First-principles data

- Sn2Co2CuAg3 [R-3m]: PBEsol density of states within about 0.4 eV of the Fermi level 0.622 states/eV per atom
- Au3Ag12In [P4/mmm], neutral Kr interstitial, 32-atom cell: PBEsol density of states within about 0.4 eV of the Fermi level 0.259 states/eV per atom